Calculated properties

## Ba3BiAs4 (Immm), +0.75% uniaxial strain along [001]
HSE06 results
volume per atom: 33.8 Å3/atom

## C8H18N2Se4 (C2/m)
SevenNet-0+D3(BJ) (machine-learned potential) results
remark: doubtful: it relaxed to a cell whose proportions differ from the given one's by over 8%
volume per atom: 10.9 Å3/atom